Computed values

- L12 VCo3, aluminum atom occupying a vanadium lattice site (Al_V), on 1 of 8 sublattice sites: MS-PBEl near-Fermi-level density of states (DOS, window half-width ≈ 0.4 eV) 0.692 states/eV per atom